Calculated properties

Gd2NF3 (Pmn2_1, orthorhombic)
functional: a learned potential, on a structure that the potential relaxed and DFT didn't
volume of the MLFF-optimized structure without DFT optimization: 12.70 Å³ per atom
MLIP formation energy (MLIP-relaxed structure, no DFT relaxation): -3.404 eV/atom
ΔE_MLIP vs. competing phases (MLIP-relaxed, not DFT-relaxed): 121 meV atom⁻¹

MgVN2 (P63/mmc)
functional: a learned potential, on a structure that the potential relaxed and DFT didn't
volume of the MLFF-optimized structure without DFT optimization: 9.04 Å³ per atom
MLIP formation energy (MLIP-relaxed structure, no DFT relaxation): -0.986 eV/atom
ΔE_MLIP vs. competing phases (MLIP-relaxed, not DFT-relaxed): 44 meV atom⁻¹

CsBr2F (Immm, orthorhombic)
functional: a learned potential, on a structure that the potential relaxed and DFT didn't
volume of the MLFF-optimized structure without DFT optimization: 35.70 Å³ per atom
MLIP formation energy (MLIP-relaxed structure, no DFT relaxation): -1.382 eV/atom
ΔE_MLIP vs. competing phases (MLIP-relaxed, not DFT-relaxed): 82 meV atom⁻¹

BaY2TiO6 (P2_1, monoclinic)
functional: a learned potential, on a structure that the potential relaxed and DFT didn't
volume of the MLFF-optimized structure without DFT optimization: 13.30 Å³ per atom
MLIP formation energy (MLIP-relaxed structure, no DFT relaxation): -3.625 eV/atom
ΔE_MLIP vs. competing phases (MLIP-relaxed, not DFT-relaxed): 91 meV atom⁻¹

K2Ti2Sb2O (P-6m2)
functional: a learned potential, on a structure that the potential relaxed and DFT didn't
volume of the MLFF-optimized structure without DFT optimization: 27.32 Å³ per atom
MLIP formation energy (MLIP-relaxed structure, no DFT relaxation): -0.904 eV/atom
ΔE_MLIP vs. competing phases (MLIP-relaxed, not DFT-relaxed): 273 meV atom⁻¹

BiMgO2Cl (P4mm)
functional: a learned potential, on a structure that the potential relaxed and DFT didn't
volume of the MLFF-optimized structure without DFT optimization: 17.61 Å³ per atom
MLIP formation energy (MLIP-relaxed structure, no DFT relaxation): -1.986 eV/atom
ΔE_MLIP vs. competing phases (MLIP-relaxed, not DFT-relaxed): 44 meV atom⁻¹

Li3SiBO5 (P2_1, monoclinic)
functional: a learned potential, on a structure that the potential relaxed and DFT didn't
volume of the MLFF-optimized structure without DFT optimization: 8.42 Å³ per atom
MLIP formation energy (MLIP-relaxed structure, no DFT relaxation): -2.768 eV/atom
ΔE_MLIP vs. competing phases (MLIP-relaxed, not DFT-relaxed): 41 meV atom⁻¹

LiFe5Ni2N2 (I4/mmm, tetragonal)
functional: a learned potential, on a structure that the potential relaxed and DFT didn't
volume of the MLFF-optimized structure without DFT optimization: 10.58 Å³ per atom
MLIP formation energy (MLIP-relaxed structure, no DFT relaxation): -0.087 eV/atom
ΔE_MLIP vs. competing phases (MLIP-relaxed, not DFT-relaxed): 50 meV atom⁻¹

Sc2Fe (I4/mcm, tetragonal)
functional: a learned potential, on a structure that the potential relaxed and DFT didn't
volume of the MLFF-optimized structure without DFT optimization: 19.04 Å³ per atom
MLIP formation energy (MLIP-relaxed structure, no DFT relaxation): -0.038 eV/atom
ΔE_MLIP vs. competing phases (MLIP-relaxed, not DFT-relaxed): 66 meV atom⁻¹

Ho5Ni3Si (Pnma, orthorhombic)
functional: a learned potential, on a structure that the potential relaxed and DFT didn't
volume of the MLFF-optimized structure without DFT optimization: 20.98 Å³ per atom
MLIP formation energy (MLIP-relaxed structure, no DFT relaxation): -0.479 eV/atom
ΔE_MLIP vs. competing phases (MLIP-relaxed, not DFT-relaxed): 44 meV atom⁻¹

Li9Ge2 (R-3m)
functional: a learned potential, on a structure that the potential relaxed and DFT didn't
volume of the MLFF-optimized structure without DFT optimization: 15.54 Å³ per atom
MLIP formation energy (MLIP-relaxed structure, no DFT relaxation): -0.274 eV/atom
ΔE_MLIP vs. competing phases (MLIP-relaxed, not DFT-relaxed): 31 meV atom⁻¹

CaBe2B2O6 (P-1, triclinic)
functional: a learned potential, on a structure that the potential relaxed and DFT didn't
volume of the MLFF-optimized structure without DFT optimization: 9.39 Å³ per atom
MLIP formation energy (MLIP-relaxed structure, no DFT relaxation): -3.048 eV/atom
ΔE_MLIP vs. competing phases (MLIP-relaxed, not DFT-relaxed): 49 meV atom⁻¹

Y2PtSn (Pmn21)
functional: a learned potential, on a structure that the potential relaxed and DFT didn't
volume of the MLFF-optimized structure without DFT optimization: 24.33 Å³ per atom
MLIP formation energy (MLIP-relaxed structure, no DFT relaxation): -1.056 eV/atom
ΔE_MLIP vs. competing phases (MLIP-relaxed, not DFT-relaxed): 38 meV atom⁻¹

La3Zr2TaF22 (I4/mmm, tetragonal)
functional: a learned potential, on a structure that the potential relaxed and DFT didn't
volume of the MLFF-optimized structure without DFT optimization: 19.95 Å³ per atom
MLIP formation energy (MLIP-relaxed structure, no DFT relaxation): -3.950 eV/atom
ΔE_MLIP vs. competing phases (MLIP-relaxed, not DFT-relaxed): 114 meV atom⁻¹

CsFeO3 (Pbcm, orthorhombic)
functional: a learned potential, on a structure that the potential relaxed and DFT didn't
volume of the MLFF-optimized structure without DFT optimization: 18.41 Å³ per atom
MLIP formation energy (MLIP-relaxed structure, no DFT relaxation): -1.352 eV/atom
ΔE_MLIP vs. competing phases (MLIP-relaxed, not DFT-relaxed): 151 meV atom⁻¹

Tb2As (P6_3mc, hexagonal)
functional: a learned potential, on a structure that the potential relaxed and DFT didn't
volume of the MLFF-optimized structure without DFT optimization: 28.63 Å³ per atom
MLIP formation energy (MLIP-relaxed structure, no DFT relaxation): -0.999 eV/atom
ΔE_MLIP vs. competing phases (MLIP-relaxed, not DFT-relaxed): 155 meV atom⁻¹